Computed values

* Al2S3 (space group C2/m, monoclinic): HSE06 length of lattice vector a 15.33 Å, lattice parameter b 3.603 Å, lattice parameter c 6.970 Å, mass density 2.658 g/cm^3, nearest-neighbor distance averaged over all atoms 2.275 Å, angle β between the conventional lattice vectors a and c 103.0 degrees [lab value: Al2S3 (wurtzite): density = 2550 kg/m³]
* MnBr2 (space group P63mc), sheet, 3 layers: LDA magnetic moment per atom 1.67 Bohr magnetons per atom
* Nb3Ca2O8 (space group C2/m, monoclinic): LDA (remark: doubtful: a missing or small moment may come from starting with too little spin, or none) D(E) averaged from about 0.4 eV below to about 0.4 eV above E_F 0.303 states/eV per atom
* GaTlO2 (space group Ima2, orthorhombic), (010)-oriented surface, 4.0 Å thick: LDA (remark: doubtful: it includes the strain energy of another functional's geometry) surface energy per unit area 0.98 J/m2